At the PBE level, Ga5P3As2 (R3m) (-4.5% uniaxial strain along [1-100]) shows a CBM effective mass of 0.17 m0.
At the LDA level, yttria (P2_1/m, No. 11) ((010) biaxial strain, ε = +1.5%) shows a CBM effective mass of 0.97 m0.
At the rev-vdW-DF2 level, CdSnGe2O4 (Cm, No. 8) shows a CBM effective mass of 0.40 m0.
At the PBEsol level, Ga3AsP2O12 (C2, No. 5) ((001) biaxial strain, ε = -0.8%) shows a CBM effective mass of 0.59 m0.
At the r²SCAN level, ordered Ga0.5Al0.5N (P3m1, No. 156) shows a CBM effective mass of 0.24 m0.
At the PBEsol level, lanthanum scandate (R-3c, No. 167) (at 2 gigapascals) shows a CBM effective mass of 1.04 m0.
According to vdW-DF, La2ScAlO6 (P4/mmm, No. 123) has a CBM effective mass of 0.70 m0.
At the PBEsol level, ordered CsCl0.5Br0.5 (P4/mmm, No. 123) ((001) biaxial strain, ε = +3%) shows a CBM effective mass of 0.33 m0.
At the LDA level, ordered Sr0.5Ca0.5HfO3 (P4/mmm, No. 123) shows a CBM effective mass of 0.47 m0.
According to r²SCAN, ordered In0.6Ga0.2Al0.2P (Imm2, No. 44) (shear strain of +3.6% between the [100] and [010] directions) has a CBM effective mass of 0.14 m0.
According to PBE, ScLuY2O6 (I-42m, No. 121) has a CBM effective mass of 0.42 m0.
At the PBEsol level, laffittite (AgHgAsS3) shows a CBM effective mass of 0.65 m0.
According to PBEsol, TiSi2O6 (C222, No. 21) (keeping the SnSi2O6 lattice) has a CBM effective mass of 2.84 m0.
According to mBJ, ScInSi2O7 (C2, No. 5) (at 12 gigapascals) has a CBM effective mass of 0.81 m0.
At the RPBE level, ordered Mg0.25Cd0.25Zn0.5O (Pmm2, No. 25) shows a CBM effective mass of 0.19 m0.
At the PBE+U level, titanium orthosilicate (P4_122, No. 91) (remark: doubtful) shows a CBM effective mass of 2.62 m0.